Computed values

PBEsol on HSE06 geometries predicts that a defect pair of Sc at the Hf position and Ti at the Hf position in ordered Hf₀.₅Zr₀.₅O₂ (Pc) (polar orthorhombic phase, Hf and Zr in alternate (001) planes, charge 0, spin 1/2, about C1 symmetry, nucleus: O with 1 Hf at 2.02 Å, 1 Zr at 2.13 Å and 1 Sc at 2.16 Å, 2.71 Å from the atom with the most spin) (remark: a lower, rearranged state exists; the sign means little, as η is near 1) has a ¹⁷O NQCC of -0.58 MHz.

r2SCAN on HSE06 geometries gives a defect pair of Al at the Zr position and a F interstitial defect in monoclinic zirconium(IV) oxide (P2₁/c) (charge -1, spin 1/2, about C1 symmetry, nucleus: O with 1 O at 2.07 Å and 3 Zr at 2.09 to 2.18 Å, 2.07 Å from the atom with the most spin) (remark: this charge is never the stable one) a ¹⁷O NQCC of -3.98 MHz and an integrated spin magnetization in the atom's Voronoi volume of 0.356 electrons.

r2SCAN on HSE06 geometries gives Ti on Hf's site next to interstitial H in HfO2 (Pca21) (charge -2, spin 1/2, about C1 symmetry, nucleus: O with 1 Ti at 2.12 Å and 3 Hf at 2.13 to 2.23 Å, 2.12 Å from the atom with the most spin) (remark: the electron may be partly the host's own) a ¹⁷O NQCC of -0.95 MHz and an integrated spin magnetization in the atom's Voronoi volume of 0.014 electrons.

r2SCAN on HSE06 geometries gives N at the O position in zircon (ZrSiO₄) (charge +3, spin 1, about C1 symmetry, nucleus: O with 1 Si at 1.62 Å and 2 Zr at 2.16 to 2.27 Å, 2.53 Å from the atom with the most spin) (remark: this charge is never the stable one; a lower, rearranged state exists) a ¹⁷O NQCC of -2.41 MHz and an integrated spin magnetization in the atom's Voronoi volume of 0.057 electrons.

r2SCAN on HSE06 geometries gives Cr at the Sn position in rutile tin(IV) oxide (P4₂/mnm) (charge 0, spin 1, about D2h symmetry, nucleus: O with 3 Sn at 2.05 to 2.07 Å, 3.8 Å from the atom with the most spin, mean of 4 alike) a ¹⁷O NQCC of 6.28 MHz and an integrated spin magnetization in the atom's Voronoi volume of 0.004 electrons.

r2SCAN on HSE06 geometries gives a defect pair of Ag at the Zn position and In at the Zn position in zinc monoxide (charge +1, spin 1/2, about C1 symmetry, nucleus: O with 3 Zn at 1.97 to 1.98 Å and 1 Ag at 2.19 Å, 2.19 Å from the atom with the most spin) a ¹⁷O NQCC of -2.58 MHz and an integrated spin magnetization in the atom's Voronoi volume of 0.168 electrons.

r2SCAN on HSE06 geometries predicts that a defect pair of Fe at the Ga position and Li at the Ga position in beta-gallium sesquioxide (charge 0, spin 5/2, on the Ga site with 4 O at a mean 1.84 Å and the Ga site with 6 O at a mean 2.00 Å, about C1 symmetry, nucleus: O with 2 Ga at 1.83 to 1.98 Å and 1 Fe at 1.94 Å, 1.94 Å from the atom with the most spin) has a ¹⁷O NQCC of 4.88 MHz and an integrated spin magnetization in the atom's Voronoi volume of 0.138 electrons.

r2SCAN on HSE06 geometries predicts that a defect pair of B at the Mg position and B at the Mg position in magnesium monoxide (charge +1, spin 1/2, about C2 symmetry, nucleus: O with 6 Mg at 2.08 to 2.20 Å, 2.79 Å from the atom with the most spin, mean of 2 alike) (remark: this charge is never the stable one) has a ¹⁷O NQCC of 0.66 MHz and an integrated spin magnetization in the atom's Voronoi volume of 0.001 electrons.

r2SCAN on HSE06 geometries gives a defect pair of N at the O position and Si at the Y position in cubic yttrium sesquioxide (charge -1, spin 1/2, on the Y site with 6 O at a mean 2.28 Å, about C1 symmetry, nucleus: O with 4 Y at 2.21 to 2.30 Å, 4.17 Å from the atom with the most spin) (remark: this charge is never the stable one; the sign means little, as η is near 1) a ¹⁷O NQCC of 0.88 MHz.

DD-PBE0 on HSE06 geometries predicts that a defect pair of C at the Al position and Zn at the Al position in corundum (aluminum(III) oxide) (charge +2, spin 1, about C1 symmetry, nucleus: O with 4 Al at 1.88 to 2.05 Å, 4.48 Å from the atom with the most spin) (remark: the sign means little, as η is near 1) has a ¹⁷O NQCC of -0.94 MHz.

PBEsol on HSE06 geometries predicts that vanadium at the Hf position in zircon-type hafnium(IV) silicate (charge 0, spin 1/2, about D2d symmetry, nucleus: O with 1 Si at 1.63 Å, 1 V at 2.05 Å and 1 Hf at 2.27 Å, 2.05 Å from the atom with the most spin, mean of 4 alike) (remark: the sign means little, as η is near 1) has a ¹⁷O NQCC of -3.92 MHz.

r2SCAN on HSE06 geometries gives a defect pair of N at the O position and Zr at the Si position in alpha-quartz silicon(IV) oxide (P3₂21) (charge +2, spin 1/2, about C1 symmetry, nucleus: O with 2 Si at 1.58 to 1.64 Å, 2.75 Å from the atom with the most spin) a ¹⁷O NQCC of -5.09 MHz and an integrated spin magnetization in the atom's Voronoi volume of 0.025 electrons.

r2SCAN on HSE06 geometries predicts that Sc at the Ge position in rutile germanium(IV) oxide (P4₂/mnm) (charge 0, spin 1/2, about Cs symmetry, nucleus: O with 2 Ge at 1.82 to 1.84 Å and 1 Sc at 2.02 Å, 2.86 Å from the atom with the most spin, mean of 2 alike) (remark: the sign means little, as η is near 1) has a ¹⁷O NQCC of 5.37 MHz.

r2SCAN on HSE06 geometries predicts that vanadium (V, which isn't a vacancy) on Ti's site in anatase TiO2 (I41/amd) (charge +2, spin 1/2, about C1 symmetry, nucleus: O with 1 V at 1.79 Å and 2 Ti at 2.08 to 2.10 Å, 2.62 Å from the atom with the most spin) (remark: a lower, rearranged state exists) has a ¹⁷O NQCC of -1.96 MHz and an integrated spin magnetization in the atom's Voronoi volume of 0.056 electrons.

r2SCAN on HSE06 geometries predicts that a defect pair of Si at the La position and a H interstitial defect in hexagonal lanthanum sesquioxide (charge +1, spin 1/2, about C1 symmetry, nucleus: O with 4 La at 2.32 to 2.43 Å, 4.6 Å from the atom with the most spin) (remark: this charge is never the stable one; probably depends on the cell's size) has a ¹⁷O NQCC of 0.92 MHz and an integrated spin magnetization in the atom's Voronoi volume of 0.075 electrons.

r2SCAN on HSE06 geometries predicts that a defect pair of Al at the Si position and P at the Si position in disilicon dinitride oxide (Cmc2₁) (charge +1, spin 1/2, about C1 symmetry, nucleus: O with 2 Si at 1.61 to 1.64 Å, 2.65 Å from the atom with the most spin) has a ¹⁷O NQCC of -4.74 MHz and an integrated spin magnetization in the atom's Voronoi volume of 0.027 electrons.